First-principles data

## AlN(10-10), with one F on each top Al and one H on each top N, Cl atom (bonded to Al of the surface; accepting an H bond from N) of reacted SiH2Cl2 (split into ClFH2Si (with F from the slab, with no bond to the surface) and Cl (on Al)), areal coverage of 1.08 per square nanometer
r²SCAN on r²SCAN+rVV10 geometries results
remark: other products may be lower
Bader charge on Cl in the ground state: -0.80 e
q_Bader(Cl) with the core hole (hole charge included): 0.02 e
adsorbate Bader electron gain in the core-hole state (overstates charge transfer): 0.16